First-principles data

Crystal; Symmetry; Case; Functional; Formation energy E_f [eV]
Hf3Ti2W3C4; No. 156; neutral native C interstitial (C_{i}), 48-atom cell, from the pure elements; DFT (r2SCAN); -2.72